Crystal  Symmetry  Case  Method  Remark  Result
cubic ordered W0.25Mo0.75  Pm-3n, No. 223  neutral W-on-Mo antisite defect, 32 atoms per supercell  hybrid DFT (HSE06)  -  DOS within ~0.4 eV of EF 0.397 states/eV per atom
trigonal Ba3 Cu4 P4  P-3m1, No. 164  neutral missing P atom (4-fold site), 33 atoms per supercell  DFT (PBEsol)  -  DOS within ~0.4 eV of EF 0.330 states/eV per atom
MgIrSn  P4/nmm  -  DFT (r2SCAN)  -  DOS within ~0.4 eV of EF 0.352 states/eV per atom; Hill-averaged shear modulus GH 39.30 GPa; Young's modulus (Voigt–Reuss–Hill average) 103.8 GPa; single-crystal elastic constant C11 185.5 GPa; single-crystal elastic constant C12 54.88 GPa; single-crystal elastic constant C13 54.42 GPa
tetragonal Ba2 La1 O7 Ti2  I4/mmm, No. 139  neutral missing Ti atom, 24 atoms per supercell  hybrid DFT (HSE06)  -  DOS within ~0.4 eV of EF 0.340 states/eV per atom
tetragonal Ag1 Cl4 Cu2  P-42m, No. 111  -  hybrid DFT (HSE06)  -  DOS within ~0.4 eV of EF 0.236 states/eV per atom; spin polarization near the Fermi level -99.98 %; largest local magnetic moment (spin contribution) 0.362 μB
rhombohedral Ag2 Al1 Sc4 Zn1  R-3m, No. 166  neutral Al-on-Sc antisite defect (8-fold site), 32 atoms per supercell  optPBE-vdW  -  DOS within ~0.4 eV of EF 0.914 states/eV per atom
cubic C6 Cr23  Fm-3m, No. 225  Mg at the Cr position (4-fold site), site fraction 1/23  HISS  -  DOS within ~0.4 eV of EF 0.542 states/eV per atom
hexagonal Te2 Zr1  P63mc, No. 186  Y at the Zr position, 12.5% Y-doped  r2SCAN+D3(BJ)  -  DOS within ~0.4 eV of EF 0.232 states/eV per atom
hexagonal Ge3 Ta2 Ti3  P63/mcm, No. 193  neutral C interstitial defect, 32 atoms per supercell  DFT (PBEsol)  -  DOS within ~0.4 eV of EF 0.593 states/eV per atom
rhombohedral Al4 Co1 Ir1 Ni2  R-3m, No. 166  neutral Co-on-Ni antisite defect, 32 atoms per supercell  hybrid DFT (HSE06)  -  DOS within ~0.4 eV of EF 0.175 states/eV per atom; spin polarization near the Fermi level 33.01 %; net μ_spin per cell 9.113 μB; largest local magnetic moment (spin contribution) 1.567 μB
VCo7  P-6m2  -  DFT (PBEsol)  doubtful  DOS within ~0.4 eV of EF 1.103 states/eV per atom; spin polarization near the Fermi level -23.81 %; largest local magnetic moment (spin contribution) 1.490 μB
Hf2TiNbSi8  Pm  neutral Si vacancy (site 4 of 8), 24-atom cell  DFT (PBEsol)  -  DOS within ~0.4 eV of EF 0.302 states/eV per atom